At the HSE12s level, Ba_{Mg} in Rh2Mg (Fd-3m, #227) (substitution level 1/8) shows a density of states within about 0.4 eV of the Fermi level of 0.547 states/eV per atom.

At the rev-vdW-DF2 level, Pt_{Ag} in GaAgLa6 (C2/m, #12) (substitution level 1/4) shows a density of states within about 0.4 eV of the Fermi level of 1.087 states/eV per atom.

At the optB86b-vdW level, GeSiC (I-4m2, #119) shows a density of states within about 0.4 eV of the Fermi level of 0.139 states/eV per atom.

According to HSE06 hybrid DFT, Ir9ZrHf2 (P4/mmm, #123) has a density of states within about 0.4 eV of the Fermi level of 0.506 states/eV per atom, a shear modulus (Hill average) of 189.6 GPa, a Young's modulus (Hill average) of 471.5 GPa, an elastic constant C11 of 483.3 GPa, an elastic constant C12 of 219.9 GPa and an elastic constant C13 of 215.3 GPa.

According to DFT (PBEsol), NiAs-type AlAs (P6_3/mmc, #194) (remark: doubtful) has a density of states within about 0.4 eV of the Fermi level of 0.274 states/eV per atom.

According to DFT (PBEsol), Al6P5Sb (P3m1) has a density of states within about 0.4 eV of the Fermi level of 0.066 states/eV per atom.

According to HSE06 hybrid DFT, Mo_{Cu} in CuLaO3 (R-3c, #167) (substitution level 1/8) (remark: doubtful: the cells may differ in a second way, such as a distortion that only some of them made, so their differences needn't come from the stated change) has a density of states within about 0.4 eV of the Fermi level of 0.093 states/eV per atom.

At the DFT (PBEsol) level, neutral V_{B} in Rh2CaB2 (Fddd, #70) (supercell of 30 atoms) shows a density of states within about 0.4 eV of the Fermi level of 0.249 states/eV per atom.

According to DFT (PBEsol), Fe_{Ni} (site 3 of 4) in Ni4Pt3 (R3m, #160) (6.25% Fe-doped) has a density of states within about 0.4 eV of the Fermi level of 1.347 states/eV per atom, a spin polarisation near the Fermi level of -49.23 %, a net spin moment of the cell of 15.92 μB and a largest spin moment on one atom of 2.949 μB.

According to DFT-LDA, Rh_{Ir} in Pt3Ir (Pm-3m, #221) (substitution level 1/8) has a density of states within about 0.4 eV of the Fermi level of 1.451 states/eV per atom.

At the GAM level, neutral V_{Sn} (4-fold site) in Sn3Ir4La2Sb (P-4m2, #115) (supercell of 30 atoms) shows a density of states within about 0.4 eV of the Fermi level of 0.677 states/eV per atom.

At the DFT (PBEsol) level, Fe_{Ni} (site 3 of 5) in Ni12Mn3Ta (P4/mmm, #123) (4.17% Fe-doped) shows a density of states within about 0.4 eV of the Fermi level of 0.933 states/eV per atom, a spin polarisation near the Fermi level of 15.52 %, a net spin moment of the cell of 28.29 μB and a largest spin moment on one atom of 3.252 μB.